Simulation summary

Ba$_2$As$_2$O$_5$ in P2$_1$/c, No. 14
functional: HSE06 hybrid DFT
calculated smallest direct band-gap energy E$_g$,dir: 4.12 eV
calculated SOC-corrected band gap: 4.12 eV

C$_{18}$H$_{14}$N$_2$O$_5$ in Cmc2$_1$, No. 36
functional: r2SCAN+rVV10 shifted to the HSE06 gap
RI at 589 nm (along a): 2.31
refractive index n along [010] at λ = 589 nm: 1.57
c-axis refractive index at 589 nm: 1.93